Computed values

Within r2SCAN, the Sr-Sc-Zn compound SrSc₄Zn₅ [P4/mmm, tetragonal] is found to have a real part of the relative permittivity at 633 nm of -0.09 and an imaginary part of the relative permittivity at 633 nm of 16.
Within r2SCAN, YAu2Zn2Ga2 [R-3m] is found to have a real part of the relative permittivity at 633 nm of -4.3 and an imaginary part of the relative permittivity at 633 nm of 13.
Within r2SCAN, Pd₂PtB (palladium platinum boride) [Pmmn, orthorhombic] is found to have a real part of the relative permittivity at 633 nm of -8.2 and an imaginary part of the relative permittivity at 633 nm of 19.
CaRh4P2 [P42/mnm] was studied in r2SCAN, where its real part of the relative permittivity at 633 nm equals -4.7 and its imaginary part of the relative permittivity at 633 nm equals 31.
Within r²SCAN+rVV10, S5 Se1 Ta2 W1 [Cm, monoclinic] is found to have a real part of the relative permittivity at 633 nm of 8.6 and an imaginary part of the relative permittivity at 633 nm of 0.97.
the W-Mo-Sn compound WMoSn [I4/mmm, tetragonal] was studied in r2SCAN, where its real part of the relative permittivity at 633 nm equals 28 and its imaginary part of the relative permittivity at 633 nm equals 34.
the Ca-Au-Sn compound Ca₂Au₇Sn [P-4m2, tetragonal] was studied in r2SCAN, where its real part of the relative permittivity at 633 nm equals -9.5 and its imaginary part of the relative permittivity at 633 nm equals 12.
Hf3CBi2 [Immm] was studied in r²SCAN+rVV10, where its real part of the relative permittivity at 633 nm equals 10 and its imaginary part of the relative permittivity at 633 nm equals 14.
the Mg-Au compound Mg₄Au₃ [R-3m, rhombohedral] was studied in r2SCAN, where its real part of the relative permittivity at 633 nm equals -17 and its imaginary part of the relative permittivity at 633 nm equals 20.
the Zr-Ir compound ZrIr [Cmcm, orthorhombic] was studied in r2SCAN, where its real part of the relative permittivity at 633 nm equals 4.6 and its imaginary part of the relative permittivity at 633 nm equals 23.
Within r2SCAN, YRh6Sb4 [P-6m2] is found to have a real part of the relative permittivity at 633 nm of 8.0 and an imaginary part of the relative permittivity at 633 nm of 22.
the Ca-Pt-Au compound CaPt₂Au₄ [I4/mmm, tetragonal] was studied in r2SCAN, where its real part of the relative permittivity at 633 nm equals -6.5 and its imaginary part of the relative permittivity at 633 nm equals 16.
the Sc-Hf-Rh compound ScHf₂Rh [Immm, orthorhombic] was studied in r2SCAN, where its real part of the relative permittivity at 633 nm equals -2.2 and its imaginary part of the relative permittivity at 633 nm equals 21.
Within r2SCAN, At1 C2 Ca2 [C2/c, monoclinic] is found to have a real part of the relative permittivity at 633 nm of 3.3 and an imaginary part of the relative permittivity at 633 nm of 1.4.
the Ca-La-Mg compound CaLa₃Mg₂ [P4/mmm, tetragonal] was studied in r2SCAN, where its real part of the relative permittivity at 633 nm equals -10 and its imaginary part of the relative permittivity at 633 nm equals 15.
Ni5ZnTe [P4/mmm] was studied in r2SCAN, where its real part of the relative permittivity at 633 nm equals -14 and its imaginary part of the relative permittivity at 633 nm equals 20.
Within r²SCAN+rVV10, Bi₃S₄ (bismuth sulfide) [R-3m, rhombohedral] is found to have a real part of the relative permittivity at 633 nm of 13 and an imaginary part of the relative permittivity at 633 nm of 4.1.
TlLa₅Te₄ (thallium lanthanum telluride) [I4/m, tetragonal] was studied in r²SCAN+rVV10, where its real part of the relative permittivity at 633 nm equals 0.73 and its imaginary part of the relative permittivity at 633 nm equals 8.3.
Within r2SCAN, Hf₅Sb (hafnium antimonide) [C2/m, monoclinic] is found to have a real part of the relative permittivity at 633 nm of 0.91 and an imaginary part of the relative permittivity at 633 nm of 22.
Within r2SCAN, B1 C1 Lu1 Ni1 [P4/nmm, tetragonal] is found to have a real part of the relative permittivity at 633 nm of 3.9 and an imaginary part of the relative permittivity at 633 nm of 22.
the Zn-Ga-Al compound ZnGaAl₂ [P4/mmm, tetragonal] was studied in r2SCAN, where its real part of the relative permittivity at 633 nm equals -46 and its imaginary part of the relative permittivity at 633 nm equals 37.
Ge1 Ni5 Te2 [I4/mmm, tetragonal] was studied in r²SCAN+rVV10, where its real part of the relative permittivity at 633 nm equals -8.9 and its imaginary part of the relative permittivity at 633 nm equals 22.
HfV2B4 [Immm] was studied in r2SCAN, where its real part of the relative permittivity at 633 nm equals 0.64 and its imaginary part of the relative permittivity at 633 nm equals 21.
Within r2SCAN, the Pa-Co-Ni compound PaCo₂Ni [P4/mmm, tetragonal] is found to have a real part of the relative permittivity at 633 nm of 22 and an imaginary part of the relative permittivity at 633 nm of 21.